Calculated properties

[HSE06] ZnSe, H interstitial (H(i)), charge +1 (remark: its small supercell probably lowers the symmetry; rough, as an atom is too loosely held to be harmonic): H–Se stretching force constant for the nearest Se atom = 20.5 eV/Å², H–Zn stretching force constant for the nearest Zn atom = 0.0 eV/Å², radial force constant kr between H and each of the 2nd to 4th closest neighbouring Zn atoms = 0.2 eV/Å²